First-principles data

crystal; symmetry; case; method; remark; energy relative to the P2/m order [meV/atom]
Ga2 S1 Se1; R3m; R3m chemical order, 50% hetero-pairs; MS-B86bl; doubtful: it includes the strain energy of another functional's geometry; -0.224
lead tin mercury selenide PbSn2HgSe4; Imma; Imma chemical order, 62% hetero-pairs; r2SCAN; -; -0.166
Nb2V2Pt; Cm; -; AM05; doubtful: it includes the strain energy of another functional's geometry; -20.06
PbSn2HgTe4; Cmmm; -; LDA; doubtful: it includes the strain energy of another functional's geometry; -9.037
In1 Sb1 Se4; P-1; -; LDA; doubtful: it includes the strain energy of another functional's geometry; 13.75
La4 Pt1 S2 Se1; Cmmm; -; r²SCAN+SOC; doubtful: it includes the strain energy of another functional's geometry; -8.612
Au1 Cl1 I2 Rb4; Cmmm; -; PBEsol; -; 15.27
lithium yttrium iodide LiYI4; P21/m; -; TM; doubtful: it includes the strain energy of another functional's geometry; 75.93
cobalt platinum selenide CoPtSe4; P1; -; r2SCAN; doubtful: it includes the strain energy of another functional's geometry; -0.103
magnesium cadmium scandium nitride MgCdScN; P21/m; Pm chemical order, 56% hetero-pairs; PET-OMAD-S (machine-learned potential); -; 11.84
tantalum niobium carbide TaNbC2; Pm; -; WC; doubtful: it includes the strain energy of another functional's geometry; 1.033
niobium zirconium tungsten carbide NbZrW2C4; Imma; Imma chemical order, 62% hetero-pairs; r²SCAN+rVV10+SOC; doubtful: it includes the strain energy of another functional's geometry; 56.94
ScAgSn2Se4; P-1; P-1 order; BLYP; doubtful: it includes the strain energy of another functional's geometry; -36.23
CaPbSn2Te4; Imma; Imma order with 46% unlike pairs; r2SCAN; -; 0.020
Ca2LaInS4; Imma; Imma order with 46% unlike pairs; PBEsol; -; 0.649
Ba1 Ca1 Pb1 Se4 Sr1; P1; -; HSE06; -; -7.031